DFT results

Calculations on the complex formed by La-site Al and the O vacancy in hexagonal lanthana (P-3m1) (charge -1, spin 1/2, on the O site with 4 La at a mean 2.39 Å, about Cs symmetry, nucleus: La with 7 O at 2.33 to 2.73 Å, 3.85 Å from the atom with the most spin, mean of 2 alike) with r²SCAN on HSE06 geometries (remark: hardly checked against measurements for such a metal; the orbital term is left out, and may be large; the isotropic part lacks core polarization) yield an isotropic part of the ¹³⁹La hyperfine tensor of 15.2 MHz and a lanthanum-139 axial hyperfine parameter b (with A∥ = a + 2b) of -0.38 MHz.

With DD-PBE0 on HSE06 geometries, we obtain for the complex formed by Al-site La and an O self-interstitial in corundum (aluminum oxide) (charge +2, spin 1, about C1 symmetry, nucleus: La with 11 O at 2.11 to 3.06 Å, part of the defect, 4.18 Å from the atom with the most spin) (remark: the isotropic part lacks core polarization) an isotropic part of the ¹³⁹La hyperfine tensor of 13.5 MHz and a lanthanum-139 axial hyperfine parameter b (with A∥ = a + 2b) of 15.5 MHz.

With PBEsol on HSE06 geometries, we obtain for La on Zr's site next to Sr on Hf's site in HfZrO4 (Pc) (polar orthorhombic phase, Hf and Zr in alternate (001) planes, charge 0, spin 1/2, about C1 symmetry, nucleus: La with 8 O at 2.20 to 2.91 Å, part of the defect, 4.7 Å from the atom with the most spin) (remark: the defect's images may have set the spin's place; the isotropic part lacks core polarization) an isotropic part of the ¹³⁹La hyperfine tensor of 11.9 MHz and a lanthanum-139 axial hyperfine parameter b (with A∥ = a + 2b) of 14.0 MHz.

Calculations on the complex formed by Hf-site La and Hf-site Si in orthorhombic hafnia (Pca2_1) (charge 0, spin 1/2, about C1 symmetry, nucleus: La with 8 O at 2.32 to 2.90 Å, part of the defect, 4.54 Å from the atom with the most spin) with PBEsol on HSE06 geometries (remark: a lower, rearranged state exists; the electron may be partly the host's own; the isotropic part lacks core polarization) yield an isotropic part of the ¹³⁹La hyperfine tensor of 30.9 MHz and a lanthanum-139 axial hyperfine parameter b (with A∥ = a + 2b) of 11.4 MHz.